{"compound": "WMoTe4", "space_group": "Pm", "system": "sheet, 1 layer", "method": "DFT-LDA", "electronic DOS in a window of about ±0.2 eV centered on the Fermi energy [states/eV per atom]": 0.193}
{"compound": "PtCuSn2 (11-20)", "space_group": "P-3m1, No. 164", "system": "slab thickness = 6.2 Å", "method": "GGA-PBE", "electronic DOS in a window of about ±0.2 eV centered on the Fermi energy [states/eV per atom]": 0.438}
{"compound": "RhCo2", "space_group": "P-3m1", "system": "(10-10) surface, 11.3 Å film", "method": "RPBE", "electronic DOS in a window of about ±0.2 eV centered on the Fermi energy [states/eV per atom]": 1.294, "spin polarization near the Fermi level [%]": -51.02, "maximum site-projected spin moment [Bohr magnetons]": 1.955}
{"compound": "MoAlSi (0001)", "space_group": "P3_212, No. 153", "system": "slab thickness = 6.6 Å", "method": "r²SCAN", "electronic DOS in a window of about ±0.2 eV centered on the Fermi energy [states/eV per atom]": 0.735}
{"compound": "TaWGe2Si2", "system": "(100)-cut slab, ~8 Å thick, indexed on the ordered crystal's axes", "method": "GGA-PBE", "electronic DOS in a window of about ±0.2 eV centered on the Fermi energy [states/eV per atom]": 0.683}
{"compound": "CoPt2Ni3", "system": "(100)-cut slab, thickness: approx. 13 Å, indexing: ordered cell, substitution: Ru for outermost Pt", "method": "PBE+rVV10L", "electronic DOS in a window of about ±0.2 eV centered on the Fermi energy [states/eV per atom]": 1.411, "spin polarization near the Fermi level [%]": -43.51, "maximum site-projected spin moment [Bohr magnetons]": 1.966}
{"compound": "MoCoSi", "space_group": "Pnma", "system": "(100) surface, 12.1 Å film", "method": "GGA-PBEsol", "electronic DOS in a window of about ±0.2 eV centered on the Fermi energy [states/eV per atom]": 0.956}
{"compound": "Cu3Al2", "system": "(001)-cut slab, ~10 Å thick ({103} of the parent tetragonal lattice), outermost Al replaced by In", "method": "DFT-LDA", "remark": "doubtful", "electronic DOS in a window of about ±0.2 eV centered on the Fermi energy [states/eV per atom]": 0.329}
{"compound": "TiSi", "system": "(100)-cut slab, approximately 7 Å thick, with Nb on the outermost Ti sites", "method": "optB86b-vdW", "electronic DOS in a window of about ±0.2 eV centered on the Fermi energy [states/eV per atom]": 0.662}
{"compound": "ZnAg3 (0001)", "space_group": "P6_3/mmc, No. 194", "system": "slab thickness = 9.3 Å", "method": "WC", "remark": "doubtful", "electronic DOS in a window of about ±0.2 eV centered on the Fermi energy [states/eV per atom]": 0.310}
{"compound": "TiTaSiGe (010)", "space_group": "Cm, No. 8", "system": "slab thickness = 5.4 Å", "method": "optB86b-vdW", "electronic DOS in a window of about ±0.2 eV centered on the Fermi energy [states/eV per atom]": 0.842}
{"compound": "WC-type NbN (11-20)", "system": "slab thickness = 4.4 Å", "method": "r²SCAN", "electronic DOS in a window of about ±0.2 eV centered on the Fermi energy [states/eV per atom]": 0.781}
{"compound": "BeSiCTe", "space_group": "R3m, No. 160", "system": "freestanding sheet, 3 ML", "method": "DFT-LDA", "electronic DOS in a window of about ±0.2 eV centered on the Fermi energy [states/eV per atom]": 0.179}
{"compound": "YPb3 (111)", "space_group": "Pm-3m, No. 221", "system": "slab thickness = 14.1 Å", "method": "DFT-LDA", "electronic DOS in a window of about ±0.2 eV centered on the Fermi energy [states/eV per atom]": 0.641}
{"compound": "CoNiRu (010)", "space_group": "Imm2, No. 44", "system": "slab thickness = 7.1 Å", "method": "DFT-LDA", "electronic DOS in a window of about ±0.2 eV centered on the Fermi energy [states/eV per atom]": 1.772}
{"compound": "Ag2NiSn (100)", "space_group": "P4/nmm, No. 129", "system": "slab thickness = 6.2 Å", "method": "GGA-PBE", "electronic DOS in a window of about ±0.2 eV centered on the Fermi energy [states/eV per atom]": 0.522}
{"compound": "NaBi", "system": "(110) film, about 14 Å thick ({100} on the underlying cubic axes), with Cd for the outermost Na", "method": "DFT-LDA", "remark": "doubtful", "electronic DOS in a window of about ±0.2 eV centered on the Fermi energy [states/eV per atom]": 0.465}
{"compound": "Sc3Pb", "space_group": "I4/mmm, No. 139", "method": "GGA-PBE", "electronic DOS in a window of about ±0.2 eV centered on the Fermi energy [states/eV per atom]": 1.398, "mean Fermi velocity ⟨v_F⟩ [10⁵ m/s]": 1.772}
{"compound": "Fe2SiP", "space_group": "Pmc21", "system": "(010) surface, 17.7 Å film", "method": "GGA-PBE", "remark": "doubtful", "electronic DOS in a window of about ±0.2 eV centered on the Fermi energy [states/eV per atom]": 0.984}
{"compound": "MgBC (11-20)", "space_group": "P-6m2, No. 187", "system": "slab thickness = 8.5 Å", "method": "PW91", "electronic DOS in a window of about ±0.2 eV centered on the Fermi energy [states/eV per atom]": 0.248}
{"compound": "Fe3Si (110)", "space_group": "Fm-3m, No. 225", "system": "slab thickness = 5.9 Å", "method": "BLYP", "electronic DOS in a window of about ±0.2 eV centered on the Fermi energy [states/eV per atom]": 0.901, "spin polarization near the Fermi level [%]": -40.04, "maximum site-projected spin moment [Bohr magnetons]": 2.572}
{"compound": "δ-TiN (110)", "system": "slab thickness = 10.4 Å", "method": "PW91", "electronic DOS in a window of about ±0.2 eV centered on the Fermi energy [states/eV per atom]": 0.450}
{"compound": "dhcp Co (0001)", "space_group": "P6_3/mmc, No. 194", "system": "slab thickness = 6.1 Å", "method": "GGA-PBE", "electronic DOS in a window of about ±0.2 eV centered on the Fermi energy [states/eV per atom]": 1.211, "spin polarization near the Fermi level [%]": -75.04, "maximum site-projected spin moment [Bohr magnetons]": 1.692}
{"compound": "mitrofanovite Pt3Te4 (10-11)", "system": "slab thickness = 10.3 Å", "method": "GGA-PBEsol", "electronic DOS in a window of about ±0.2 eV centered on the Fermi energy [states/eV per atom]": 0.523}
{"compound": "rock-salt ZrC", "space_group": "Fm-3m", "system": "(001) surface, 7.0 Å film", "method": "GGA-PBE", "electronic DOS in a window of about ±0.2 eV centered on the Fermi energy [states/eV per atom]": 0.189}
{"compound": "Ir2NiSi6", "space_group": "Immm", "system": "(100) surface, 3.9 Å film", "method": "RPBE", "electronic DOS in a window of about ±0.2 eV centered on the Fermi energy [states/eV per atom]": 0.527}
{"compound": "NbC", "space_group": "P6_3/mmc, No. 194", "method": "RPBE", "electronic DOS in a window of about ±0.2 eV centered on the Fermi energy [states/eV per atom]": 0.470, "mean Fermi velocity ⟨v_F⟩ [10⁵ m/s]": 5.745}
{"compound": "NaAuPb (110)", "space_group": "Fmmm, No. 69", "system": "slab thickness = 4.9 Å", "method": "GGA-PBEsol", "electronic DOS in a window of about ±0.2 eV centered on the Fermi energy [states/eV per atom]": 0.552}
{"compound": "WMoSi4", "space_group": "Cmmm", "system": "(100) surface, 4.6 Å film", "method": "r²SCAN", "electronic DOS in a window of about ±0.2 eV centered on the Fermi energy [states/eV per atom]": 0.618}
{"compound": "TiAl2", "system": "(001)-cut slab, ~12 Å thick", "method": "r²SCAN", "electronic DOS in a window of about ±0.2 eV centered on the Fermi energy [states/eV per atom]": 0.417}
{"compound": "rock-salt ZrN", "method": "GGA-PBE", "electronic DOS in a window of about ±0.2 eV centered on the Fermi energy [states/eV per atom]": 0.339, "mean Fermi velocity ⟨v_F⟩ [10⁵ m/s]": 10.04}
{"compound": "YSc2N3", "space_group": "P-3m1", "system": "(10-10) surface, 5.6 Å film", "method": "GGA-PBEsol", "electronic DOS in a window of about ±0.2 eV centered on the Fermi energy [states/eV per atom]": 0.458}